[r²SCAN] LaMg₄Zn₂ (space group P4₂/mnm) (remark: elastically unstable): density = 3.87 g/cm³